Relaxed structures from a DFT study of these cases:
- bis(2,4-dimethylpentadienyl)ruthenium adsorbed on a full inhibitor layer of butanethiol (bound by BuSH → C4H9S* + ½ H2; 6.1 per nm²) on bare Cu(111)
- the reaction [C4H9S]* + Ru(dmpd)2 → dmpd* + [C4H9S]Ru(dmpd) (Ru(dmpd)2 = bis(2,4-dimethylpentadienyl)ruthenium) at a full inhibitor layer of butanethiol (bound by BuSH → C4H9S* + ½ H2; 6.1 per nm²) on bare Cu(111)
- the reaction Ru(dmpd)2 → Ru(dmpd)* + dmpd* (Ru(dmpd)2 = bis(2,4-dimethylpentadienyl)ruthenium) at a full inhibitor layer of butanethiol (bound by BuSH → C4H9S* + ½ H2; 6.1 per nm²) on bare Cu(111)
- the reaction Ru(dmpd)2 → C14H21Ru* + H* (by C-H scission; Ru(dmpd)2 = bis(2,4-dimethylpentadienyl)ruthenium) at a full inhibitor layer of butanethiol (bound by BuSH → C4H9S* + ½ H2; 6.1 per nm²) on bare Cu(111)
- bis(2,4-dimethylpentadienyl)ruthenium adsorbed on a full inhibitor layer of butanethiol (bound by BuSH → C4H9S* + ½ H2; 6.1 per nm²), less one molecule per cell, on bare Cu(111)
- the reaction Ru(dmpd)2 → C14H21Ru* + H* (by C-H scission; Ru(dmpd)2 = bis(2,4-dimethylpentadienyl)ruthenium) at a full inhibitor layer of butanethiol (bound by BuSH → C4H9S* + ½ H2; 6.1 per nm²), less one molecule per cell, on bare Cu(111)
- the reaction [C4H9S]* + Ru(dmpd)2 → dmpd* + [C4H9S]Ru(dmpd) (Ru(dmpd)2 = bis(2,4-dimethylpentadienyl)ruthenium) at a full inhibitor layer of butanethiol (bound by BuSH → C4H9S* + ½ H2; 6.1 per nm²), less one molecule per cell, on bare Cu(111)
- the reaction Ru(dmpd)2 → Ru(dmpd)* + dmpd* (Ru(dmpd)2 = bis(2,4-dimethylpentadienyl)ruthenium) at a full inhibitor layer of butanethiol (bound by BuSH → C4H9S* + ½ H2; 6.1 per nm²), less one molecule per cell, on bare Cu(111)

They can include metastable forms and reference structures, such as a clean host or a free molecule. Learned potentials proposed many of the starting structures, and made any amorphous part.

A slab (C50Cu108H103RuS9), relaxed in r2SCAN+rVV10 with the first 54 atoms held:
271
Lattice="13.0813 0 0 -6.5407 11.3288 0 0 0 35" pbc="T T F"
Cu 2.907 0 6
Cu 7.267 0 6
Cu 11.628 0 6
Cu 0.727 1.259 6
Cu 5.087 1.259 6
Cu 9.448 1.259 6
Cu -1.454 2.518 6
Cu 2.907 2.518 6
Cu 7.267 2.518 6
Cu 0.727 3.776 6
Cu 5.087 3.776 6
Cu 9.448 3.776 6
Cu -1.454 5.035 6
Cu 2.907 5.035 6
Cu 7.267 5.035 6
Cu -3.634 6.294 6
Cu 0.727 6.294 6
Cu 5.087 6.294 6
Cu -1.454 7.553 6
Cu 2.907 7.553 6
Cu 7.267 7.553 6
Cu -3.634 8.811 6
Cu 0.727 8.811 6
Cu 5.087 8.811 6
Cu -5.814 10.07 6
Cu -1.453 10.07 6
Cu 2.907 10.07 6
Cu 1.454 0 8.055
Cu 5.814 0 8.055
Cu 10.174 0 8.055
Cu -0.727 1.259 8.055
Cu 3.634 1.259 8.055
Cu 7.994 1.259 8.055
Cu 1.454 2.518 8.055
Cu 5.814 2.518 8.055
Cu 10.174 2.518 8.055
Cu -0.727 3.776 8.055
Cu 3.634 3.776 8.055
Cu 7.994 3.776 8.055
Cu -2.907 5.035 8.055
Cu 1.454 5.035 8.055
Cu 5.814 5.035 8.055
Cu -0.727 6.294 8.055
Cu 3.634 6.294 8.055
Cu 7.994 6.294 8.055
Cu -2.907 7.553 8.055
Cu 1.454 7.553 8.055
Cu 5.814 7.553 8.055
Cu -5.087 8.811 8.055
Cu -0.727 8.811 8.055
Cu 3.634 8.811 8.055
Cu -2.907 10.07 8.055
Cu 1.454 10.07 8.055
Cu 5.814 10.07 8.055
Cu 2.168 1.25 10.133
Cu 6.526 1.25 10.132
Cu 10.885 1.249 10.134
Cu -0.005 2.516 10.092
Cu 4.356 2.516 10.096
Cu 8.717 2.517 10.092
Cu 2.179 3.756 10.096
Cu 6.538 3.757 10.095
Cu 10.899 3.758 10.094
Cu -0.015 5.025 10.134
Cu 4.346 5.026 10.133
Cu 8.706 5.026 10.132
Cu -2.184 6.293 10.093
Cu 2.176 6.291 10.093
Cu 6.537 6.294 10.094
Cu -0.002 7.532 10.093
Cu 4.359 7.533 10.095
Cu 8.719 7.534 10.094
Cu -2.194 8.802 10.132
Cu 2.166 8.801 10.131
Cu 6.526 8.802 10.135
Cu -4.365 10.069 10.093
Cu -0.004 10.069 10.091
Cu 4.356 10.068 10.092
Cu -2.182 11.311 10.096
Cu 2.179 11.309 10.093
Cu 6.539 11.309 10.094
Cu 0.735 1.253 12.141
Cu 9.446 1.253 12.148
Cu -1.449 2.558 12.145
Cu 7.278 2.561 12.145
Cu 0.733 3.721 12.145
Cu 5.094 3.723 12.146
Cu 9.455 3.724 12.144
Cu -1.449 5.029 12.147
Cu 2.913 5.027 12.146
Cu 7.273 5.031 12.146
Cu -3.626 6.336 12.144
Cu 0.735 6.333 12.147
Cu 5.095 6.336 12.148
Cu -1.446 7.498 12.144
Cu 2.914 7.498 12.143
Cu 7.276 7.501 12.147
Cu -3.627 8.807 12.146
Cu 0.732 8.804 12.141
Cu 5.093 8.805 12.147
Cu -1.446 10.112 12.146
Cu 2.915 10.109 12.146
Cu -3.627 11.276 12.146
Cu 0.737 11.272 12.141
Cu 5.092 11.275 12.143
Cu 5.098 1.253 12.151
Cu 2.914 2.555 12.153
Cu -5.806 10.111 12.15
S 3.603 1.246 13.922
S 7.888 1.249 13.918
S 12.302 1.249 13.906
S 1.393 5.027 13.916
S 5.754 5.028 13.915
S 10.108 5.028 13.916
S -0.788 8.8 13.91
S 3.574 8.805 13.915
S 7.941 8.807 13.92
H 9.727 0.376 15.206
H 9.706 2.146 15.215
H 7.561 5.904 15.244
H 1.018 7.904 15.226
H 5.362 9.712 15.247
H 1.013 0.37 15.251
H 5.355 0.382 15.332
C 9.085 1.253 15.328
H 1 2.14 15.257
H 5.351 2.153 15.307
H -1.196 4.109 15.254
H 7.531 4.134 15.268
H 3.195 4.157 15.257
H -1.161 5.879 15.252
H 3.18 5.927 15.254
H -3.339 7.941 15.262
H 5.377 7.942 15.259
C 0.381 8.784 15.343
H -3.354 9.711 15.255
H 1.008 9.674 15.25
C 0.373 1.25 15.353
C 4.718 1.267 15.404
C -1.811 5.007 15.356
C 2.554 5.037 15.358
C 6.913 5.031 15.358
C -3.98 8.821 15.362
C 4.736 8.822 15.357
C -0.427 1.24 16.641
C 8.337 1.238 16.647
H 3.206 2.149 16.64
C -0.401 8.76 16.642
H 7.694 0.35 16.695
H 3.232 0.401 16.685
H 12.007 0.356 16.657
C 3.881 1.285 16.669
H -1.1 2.105 16.656
H 7.66 2.101 16.695
H 1.114 4.152 16.682
H 5.446 4.203 16.69
H 9.795 4.172 16.673
C -2.598 5.025 16.653
C 1.767 5.034 16.655
C 6.126 5.062 16.655
H -3.23 5.921 16.682
H 1.098 5.902 16.676
H 5.486 5.953 16.67
H -1.06 7.883 16.653
H 3.295 7.944 16.681
H 7.667 7.936 16.692
C -4.764 8.819 16.661
C 3.947 8.825 16.652
H -1.063 9.634 16.686
H -5.434 9.686 16.684
H 3.278 9.693 16.669
H 9.96 0.401 17.786
C 9.279 1.258 17.846
H 9.916 2.148 17.79
H 7.72 5.9 17.835
H 1.177 7.882 17.817
H 1.133 0.393 17.856
C 0.458 1.255 17.883
H 1.106 2.138 17.85
H 5.358 2.215 17.935
H -1.068 4.097 17.851
H 3.334 4.18 17.857
H 7.652 4.155 17.873
C -1.702 4.991 17.887
C 2.663 5.045 17.889
C 7.025 5.054 17.888
H -1.013 5.842 17.858
H 3.316 5.926 17.857
H -3.187 7.971 17.858
H 5.509 7.974 17.866
C 0.498 8.741 17.873
C -3.861 8.835 17.892
C 4.84 8.841 17.89
H 1.14 9.629 17.868
H -3.213 9.718 17.855
H 5.494 9.72 17.854
H 5.372 0.467 18.003
C 4.703 1.335 17.956
H 3.118 2.223 19.143
C -0.334 1.247 19.184
C 8.538 1.236 19.172
C 3.812 1.38 19.194
C -2.491 5.01 19.19
C 1.874 5.037 19.192
C 6.241 5.113 19.191
H 5.634 6.022 19.246
H -0.906 7.781 19.223
C -0.298 8.689 19.17
C -4.643 8.825 19.199
C 4.045 8.844 19.19
H -0.976 9.543 19.243
H 7.929 0.332 19.268
H 12.117 0.357 19.259
H 3.211 0.468 19.275
H -0.992 2.118 19.252
H 7.865 2.094 19.26
H 9.92 4.148 19.259
H 1.23 4.154 19.257
H 5.561 4.261 19.284
H -3.11 5.909 19.262
H 1.228 5.917 19.267
H 7.803 7.937 19.273
H 3.407 7.959 19.263
H -5.295 9.7 19.276
H 3.395 9.722 19.252
H 9.221 1.263 20.024
H 0.355 8.711 20.045
H 0.33 1.262 20.052
H 4.384 1.481 20.117
H -1.828 4.989 20.058
H 2.536 5.031 20.06
H 6.906 5.099 20.057
H -3.973 8.829 20.062
H 4.705 8.854 20.06
H 6.16 0.497 20.729
H 6.3 2.324 20.957
H -1.127 10.375 21.51
C -0.491 11.247 21.634
C 6.447 2.671 21.969
H 6.16 3.708 22.11
H 3.107 1.16 22.302
H 1.666 9.226 22.442
H -3.278 10.184 22.389
C 0.607 11.085 22.526
C 7.572 2.251 22.747
C 7.917 0.886 22.941
H 9.168 3.65 22.917
C 0.953 9.737 23.098
H 0.064 9.108 23.16
C 3.595 1.33 23.257
Ru 5.757 1.185 23.384
C 8.346 3.274 23.534
C -3.101 10.139 23.464
H 8.717 0.693 23.652
H -2.403 9.326 23.673
H 3.253 2.222 23.758
H 7.715 4.127 23.785
H -4.056 9.893 23.939
C 3.921 0.14 23.981
H 1.402 9.811 24.09
H 8.773 2.867 24.452
H 4.374 2.952 25.01
C 4.811 0.125 25.089
C 5.373 2.543 25.061
H 6.127 3.277 25.331
C 5.601 1.224 25.547
H -1.465 10.472 25.475
H 7.546 1.642 26.35
H 0.575 11.251 26.388
C 6.729 0.936 26.502
H 6.386 1.055 27.535

A slab (C50Cu108H103RuS9), relaxed in r2SCAN+rVV10 with the first 54 atoms held:
271
Lattice="13.0813 0 0 -6.5407 11.3288 0 0 0 35" pbc="T T F"
Cu 2.907 0 6
Cu 7.267 0 6
Cu 11.628 0 6
Cu 0.727 1.259 6
Cu 5.087 1.259 6
Cu 9.448 1.259 6
Cu -1.454 2.518 6
Cu 2.907 2.518 6
Cu 7.267 2.518 6
Cu 0.727 3.776 6
Cu 5.087 3.776 6
Cu 9.448 3.776 6
Cu -1.454 5.035 6
Cu 2.907 5.035 6
Cu 7.267 5.035 6
Cu -3.634 6.294 6
Cu 0.727 6.294 6
Cu 5.087 6.294 6
Cu -1.454 7.553 6
Cu 2.907 7.553 6
Cu 7.267 7.553 6
Cu -3.634 8.811 6
Cu 0.727 8.811 6
Cu 5.087 8.811 6
Cu -5.814 10.07 6
Cu -1.453 10.07 6
Cu 2.907 10.07 6
Cu 1.454 0 8.055
Cu 5.814 0 8.055
Cu 10.174 0 8.055
Cu -0.727 1.259 8.055
Cu 3.634 1.259 8.055
Cu 7.994 1.259 8.055
Cu 1.454 2.518 8.055
Cu 5.814 2.518 8.055
Cu 10.174 2.518 8.055
Cu -0.727 3.776 8.055
Cu 3.634 3.776 8.055
Cu 7.994 3.776 8.055
Cu -2.907 5.035 8.055
Cu 1.454 5.035 8.055
Cu 5.814 5.035 8.055
Cu -0.727 6.294 8.055
Cu 3.634 6.294 8.055
Cu 7.994 6.294 8.055
Cu -2.907 7.553 8.055
Cu 1.454 7.553 8.055
Cu 5.814 7.553 8.055
Cu -5.087 8.811 8.055
Cu -0.727 8.811 8.055
Cu 3.634 8.811 8.055
Cu -2.907 10.07 8.055
Cu 1.454 10.07 8.055
Cu 5.814 10.07 8.055
Cu 2.165 1.247 10.13
Cu 6.528 1.247 10.131
Cu 10.887 1.247 10.133
Cu -0.004 2.515 10.094
Cu 4.356 2.515 10.09
Cu 8.717 2.514 10.093
Cu 2.177 3.757 10.094
Cu 6.538 3.755 10.094
Cu 10.899 3.756 10.095
Cu -0.015 5.024 10.133
Cu 4.345 5.024 10.133
Cu 8.707 5.023 10.133
Cu -2.185 6.29 10.093
Cu 2.175 6.291 10.094
Cu 6.536 6.29 10.093
Cu -0.003 7.532 10.096
Cu 4.358 7.531 10.095
Cu 8.718 7.531 10.095
Cu -2.195 8.799 10.134
Cu 2.166 8.8 10.133
Cu 6.525 8.799 10.133
Cu -4.366 10.065 10.092
Cu -0.005 10.066 10.094
Cu 4.356 10.066 10.094
Cu -2.182 11.307 10.092
Cu 2.179 11.308 10.095
Cu 6.539 11.307 10.095
Cu 0.732 1.251 12.146
Cu 5.095 1.25 12.137
Cu 9.455 1.251 12.147
Cu -1.445 2.557 12.147
Cu 2.914 2.559 12.14
Cu 7.275 2.556 12.145
Cu 0.734 3.722 12.146
Cu 5.094 3.72 12.143
Cu 9.455 3.72 12.147
Cu -1.447 5.028 12.147
Cu 2.912 5.029 12.147
Cu 7.273 5.027 12.146
Cu -3.626 6.331 12.148
Cu 0.734 6.333 12.148
Cu 5.095 6.332 12.148
Cu -1.447 7.496 12.147
Cu 2.914 7.497 12.146
Cu 7.275 7.496 12.146
Cu -3.63 8.801 12.147
Cu 0.733 8.803 12.148
Cu 5.092 8.803 12.148
Cu -5.807 10.107 12.147
Cu -1.447 10.107 12.147
Cu 2.915 10.108 12.148
Cu -3.628 11.268 12.137
Cu 0.733 11.272 12.145
Cu 5.095 11.271 12.145
S 3.568 1.244 13.895
S 7.937 1.246 13.914
S 12.286 1.247 13.916
S 1.394 5.025 13.92
S 5.754 5.024 13.916
S 10.12 5.023 13.919
S -0.782 8.801 13.919
S 3.573 8.798 13.92
S 7.93 8.8 13.92
H 5.362 0.353 15.232
H 5.361 2.125 15.236
H 7.545 5.923 15.248
H -3.345 9.674 15.25
H 9.704 0.331 15.269
H 0.997 0.363 15.258
C 4.728 1.238 15.334
H 0.992 2.133 15.261
H 9.736 2.101 15.265
H -1.164 4.133 15.253
H 3.19 4.132 15.251
H 7.559 4.153 15.252
H -1.17 5.903 15.264
H 3.194 5.901 15.255
H -3.361 7.904 15.259
H 1.009 7.919 15.266
H 5.372 7.91 15.252
H 1.009 9.689 15.26
H 5.362 9.68 15.267
C 0.361 1.246 15.361
C 9.086 1.228 15.365
C -1.8 5.015 15.361
C 2.559 5.018 15.359
C 6.919 5.033 15.355
C -3.986 8.796 15.359
C 0.375 8.804 15.365
C 4.733 8.79 15.362
H 3.277 0.354 16.642
C 3.927 1.237 16.618
H 3.252 2.102 16.623
H 7.607 0.389 16.676
H 11.996 0.364 16.681
C -0.428 1.242 16.657
C 8.289 1.247 16.656
H -1.093 2.114 16.681
H 7.649 2.138 16.675
H 1.11 4.148 16.682
H 5.483 4.15 16.683
H 9.842 4.124 16.681
C -2.587 5.005 16.658
C 1.779 5.016 16.66
C 6.136 5.03 16.654
H -3.255 5.874 16.685
H 1.129 5.898 16.697
H 5.468 5.9 16.678
H -1.074 7.933 16.687
H 3.298 7.891 16.683
H 7.643 7.942 16.69
C -4.768 8.81 16.659
C -0.415 8.81 16.66
C 3.948 8.775 16.66
H 3.276 9.641 16.689
H -5.418 9.692 16.684
H -1.078 9.684 16.676
H 5.45 2.146 17.838
H 3.342 4.118 17.837
H 7.711 4.177 17.848
H 7.689 5.923 17.848
H -3.191 9.667 17.849
H 9.808 0.333 17.88
H 1.142 0.382 17.852
H 5.461 0.399 17.88
C 0.471 1.247 17.889
C 9.175 1.228 17.898
C 4.794 1.269 17.871
H 1.124 2.127 17.855
H 9.865 2.079 17.866
H -1.023 4.142 17.862
C -1.691 5.011 17.894
C 2.686 4.994 17.888
C 7.038 5.042 17.884
H -1.036 5.889 17.863
H 3.352 5.863 17.862
H -3.214 7.92 17.854
H 5.52 7.919 17.857
H 1.14 7.95 17.878
C -3.863 8.803 17.888
C 0.476 8.822 17.899
C 4.846 8.783 17.893
H 1.134 9.697 17.863
H 5.496 9.665 17.863
C 3.956 1.298 19.139
H 3.272 2.152 19.135
H 3.343 0.394 19.227
C -0.311 1.237 19.196
C 8.37 1.268 19.19
H 7.756 2.172 19.241
C -2.483 5.004 19.195
C 1.91 4.979 19.198
C 6.258 5.032 19.192
C -4.641 8.817 19.198
C -0.323 8.831 19.196
C 4.058 8.767 19.197
H -0.979 9.705 19.249
H 12.135 0.35 19.269
H 7.694 0.41 19.261
H -0.964 2.112 19.272
H 1.256 4.104 19.261
H 5.63 4.14 19.274
H 9.959 4.118 19.264
H -3.134 5.881 19.264
H 1.277 5.867 19.292
H 5.599 5.902 19.266
H -0.957 7.943 19.275
H 3.43 7.875 19.267
H 7.777 7.95 19.274
H 3.398 9.636 19.27
H -5.264 9.713 19.278
H 4.563 1.374 20.041
H 0.357 1.244 20.062
H 9.016 1.256 20.072
H -1.822 5.007 20.064
H 2.582 4.953 20.059
H 6.929 5.045 20.054
H -3.967 8.798 20.059
H 4.722 8.778 20.064
H 0.331 8.857 20.071
H 6.35 1.957 21.227
H 5.949 0.163 21.273
H 2.65 1.522 21.406
H -1.836 10.335 21.897
H -4.196 10.622 21.93
H 6.063 3.576 21.973
C 6.167 2.507 22.137
C -1.144 11.14 22.133
C 2.808 1.848 22.429
H 2.488 2.864 22.604
C -4.432 10.808 22.978
H -5.522 10.797 23.069
C 2.629 0.824 23.41
Ru 4.726 1.481 23.39
C 6.816 2.151 23.363
C -0.522 11.068 23.41
H -4.036 9.988 23.58
C 6.786 0.839 23.906
H 8.482 3.348 23.936
H 3.232 3.722 24.029
H 6.942 4.19 24.03
H 0.08 9.123 24.076
H -1.657 9.387 24.101
C 7.43 3.233 24.212
C -0.696 9.864 24.294
C 4.049 3.225 24.53
C 3.058 0.96 24.758
H 7.206 0.726 24.903
H 4.786 3.91 24.94
C 3.834 2.037 25.286
H 7.385 3.009 25.279
H 2.977 0.07 25.379
H -0.635 10.117 25.353
C 4.473 1.856 26.637
H 5.41 2.411 26.691
H 4.674 0.807 26.861
H 3.818 2.252 27.419

A slab (C46Cu108H94RuS8), relaxed in r2SCAN+rVV10 with the first 54 atoms held:
257
Lattice="13.0813 0 0 -6.5407 11.3288 0 0 0 32.5" pbc="T T F"
Cu 2.907 0 6
Cu 7.267 0 6
Cu 11.628 0 6
Cu 0.727 1.259 6
Cu 5.087 1.259 6
Cu 9.448 1.259 6
Cu -1.454 2.518 6
Cu 2.907 2.518 6
Cu 7.267 2.518 6
Cu 0.727 3.776 6
Cu 5.087 3.776 6
Cu 9.448 3.776 6
Cu -1.454 5.035 6
Cu 2.907 5.035 6
Cu 7.267 5.035 6
Cu -3.634 6.294 6
Cu 0.727 6.294 6
Cu 5.087 6.294 6
Cu -1.454 7.553 6
Cu 2.907 7.553 6
Cu 7.267 7.553 6
Cu -3.634 8.811 6
Cu 0.727 8.811 6
Cu 5.087 8.811 6
Cu -5.814 10.07 6
Cu -1.453 10.07 6
Cu 2.907 10.07 6
Cu 1.454 0 8.056
Cu 5.814 0 8.056
Cu 10.174 0 8.056
Cu -0.727 1.259 8.056
Cu 3.634 1.259 8.056
Cu 7.994 1.259 8.056
Cu 1.454 2.518 8.056
Cu 5.814 2.518 8.056
Cu 10.174 2.518 8.056
Cu -0.727 3.776 8.056
Cu 3.634 3.776 8.056
Cu 7.994 3.776 8.056
Cu -2.907 5.035 8.056
Cu 1.454 5.035 8.056
Cu 5.814 5.035 8.056
Cu -0.727 6.294 8.056
Cu 3.634 6.294 8.056
Cu 7.994 6.294 8.056
Cu -2.907 7.553 8.056
Cu 1.454 7.553 8.056
Cu 5.814 7.553 8.056
Cu -5.087 8.811 8.056
Cu -0.727 8.811 8.056
Cu 3.634 8.811 8.056
Cu -2.907 10.07 8.056
Cu 1.454 10.07 8.056
Cu 5.814 10.07 8.056
Cu 2.17 1.247 10.141
Cu 6.529 1.244 10.134
Cu 10.886 1.243 10.137
Cu -0.009 2.501 10.074
Cu 4.357 2.523 10.116
Cu 8.718 2.523 10.105
Cu 2.185 3.747 10.093
Cu 6.521 3.744 10.105
Cu 10.891 3.744 10.095
Cu -0.03 5.024 10.075
Cu 4.355 5.024 10.1
Cu 8.72 5.025 10.102
Cu -2.192 6.303 10.093
Cu 2.185 6.301 10.091
Cu 6.52 6.303 10.103
Cu -0.008 7.546 10.076
Cu 4.357 7.524 10.117
Cu 8.719 7.524 10.106
Cu -2.193 8.806 10.137
Cu 2.169 8.802 10.141
Cu 6.529 8.806 10.135
Cu -4.36 10.063 10.094
Cu 0.002 10.063 10.105
Cu 4.362 10.064 10.094
Cu -2.176 11.314 10.096
Cu 2.181 11.314 10.095
Cu 6.545 11.312 10.104
Cu 5.089 1.278 12.147
Cu 9.452 1.27 12.148
Cu -1.437 2.566 12.145
Cu 0.722 3.8 12.083
Cu -1.443 5.026 12.089
Cu 2.859 5.026 12.098
Cu 7.278 5.026 12.058
Cu 0.724 6.251 12.083
Cu -1.435 7.486 12.143
Cu -3.627 8.784 12.149
Cu 5.086 8.775 12.147
Cu -5.806 10.115 12.148
Cu 2.912 10.118 12.136
Cu -3.628 11.264 12.133
Cu 0.735 11.263 12.142
Cu 5.094 11.262 12.147
Cu 0.724 1.285 12.159
Cu 2.872 2.597 12.19
Cu 7.267 2.583 12.158
Cu 5.084 3.782 12.207
Cu 9.471 3.76 12.186
Cu -3.609 6.294 12.19
Cu 5.085 6.272 12.205
Cu 2.874 7.453 12.187
Cu 7.266 7.469 12.155
Cu 0.725 8.766 12.162
Cu -1.445 10.115 12.155
S 3.56 1.245 13.887
S 7.914 1.261 13.898
S 12.265 1.253 13.918
S -0.811 8.803 13.926
S 3.545 8.813 13.888
S 7.922 8.783 13.897
S 9.955 5.021 14.05
S 4.967 5.031 14.116
H -0.913 5.868 14.576
H 7.168 5.887 14.645
H -0.973 4.096 14.666
H 7.133 4.118 14.696
C -1.5 5.016 14.935
C 6.592 5.022 14.989
H 5.255 7.814 15.237
H 1.011 9.67 15.242
H 1.021 0.473 15.27
H 9.75 0.522 15.266
H 5.422 0.602 15.262
H 0.912 2.237 15.284
H 9.581 2.289 15.284
H 5.16 2.359 15.272
H -3.516 7.762 15.314
H 0.921 7.907 15.345
C 4.677 8.736 15.349
H -3.317 9.524 15.256
H 5.357 9.587 15.262
C 0.332 1.315 15.373
C 9.036 1.344 15.367
C 4.668 1.386 15.36
C -4.046 8.718 15.374
C 0.331 8.826 15.386
C -1.697 5.11 16.435
C 6.424 5.072 16.495
H 3.338 0.299 16.643
C 3.87 1.259 16.643
C 8.231 1.253 16.649
C 3.88 8.76 16.639
H -5.382 9.813 16.647
H -1.056 9.875 16.637
H 7.668 0.312 16.658
H 12.025 0.327 16.673
C -0.468 1.253 16.661
H 3.101 2.038 16.676
H -1.195 2.073 16.681
H 7.483 2.054 16.672
H -2.281 6.006 16.676
H 3.2 7.9 16.663
H -1.203 8.131 16.723
H 7.455 8.078 16.683
C -4.852 8.853 16.652
C -0.472 8.946 16.669
H 3.248 9.656 16.659
H 5.828 4.215 16.835
H -2.284 4.255 16.791
H 8.373 5.916 16.819
H 0.225 6.008 16.773
H 5.856 5.967 16.778
H 8.336 4.176 16.882
H 0.223 4.264 16.915
C 7.782 5.07 17.188
C -0.357 5.162 17.158
H 1.18 0.537 17.847
H 5.578 0.638 17.793
H -3.159 9.481 17.823
H 5.465 9.593 17.836
H 1.182 9.698 17.824
H 9.869 0.543 17.854
C 0.412 1.316 17.906
C 4.751 1.35 17.886
C 9.112 1.335 17.892
H 0.955 2.268 17.921
H 5.214 2.342 17.932
H 9.667 2.282 17.879
H -3.503 7.769 17.933
H 5.405 7.846 17.851
C 4.775 8.742 17.875
C -3.978 8.758 17.9
C 0.4 8.937 17.922
H 0.927 7.979 17.997
C 7.67 5.123 18.702
C -0.521 5.29 18.663
H -1.107 6.179 18.913
H 7.176 6.043 19.026
H 7.069 4.289 19.074
H -1.048 4.423 19.074
H -0.918 10.154 19.142
H 3.533 0.087 19.162
H 12.179 0.197 19.224
H 7.789 0.27 19.246
C 3.983 1.083 19.172
C -0.382 1.159 19.196
C 8.316 1.226 19.186
H 7.564 2.017 19.248
H 8.649 5.079 19.187
H 0.441 5.366 19.17
C 3.984 8.768 19.175
C -4.755 8.999 19.187
C -0.402 9.192 19.191
H 3.354 9.661 19.237
H -5.199 9.998 19.198
H 3.177 1.807 19.311
H 11.942 1.943 19.287
H 3.333 7.894 19.255
H 7.511 8.28 19.298
H -1.165 8.422 19.339
H 3.514 4.435 19.414
H 1.932 3.634 19.904
H 4.785 5.644 19.856
H 4.634 1.148 20.047
H 4.646 8.764 20.045
H 0.268 1.22 20.071
H 8.964 1.306 20.061
H -4.109 8.912 20.065
H 0.238 9.199 20.076
C 4.104 4.873 20.206
H 1.048 6.99 20.535
C 1.623 3.758 20.933
H 0.544 3.782 21.054
H 6.648 3.507 21.302
C 4.596 4.089 21.297
C 1.692 7.018 21.407
H 6.406 5.239 21.476
H 2.31 7.901 21.45
H -0.631 5.75 21.558
C 6.014 4.266 21.771
Ru 2.855 5.263 21.946
C 2.342 3.149 21.999
C 3.764 3.24 22.076
H 3.827 7.808 22.447
C -0.32 6.01 22.57
C 1.12 6.449 22.588
C 4.094 6.836 22.835
H 1.466 1.397 22.864
H 4.231 2.786 22.948
H 6.109 4.157 22.853
H 5.168 6.683 22.912
H -0.952 6.841 22.898
C 1.614 2.452 23.117
H -0.51 5.161 23.229
H 0.626 2.89 23.261
C 1.889 6.14 23.742
C 3.313 6.205 23.844
H 2.161 2.5 24.06
H 1.371 5.601 24.532
H 4.955 5.154 24.742
C 3.967 5.524 25.017
H 3.373 4.69 25.394
H 4.106 6.239 25.834
